DFT results

We ran HSE06 ΔSCF on r2SCAN+rVV10 geometries on a surface O atom (bonded to 3 Ti; 2.5 Å below the surface's top heavy atom; one of 6 alike) of bare rutile TiO2(110) and found that its core-level O 1s binding energy (from the vacuum level, calibrated to one measured line) is 535.48 eV and its core-level O 1s binding-energy shift (relative to the substrate's own line) is -0.66 eV.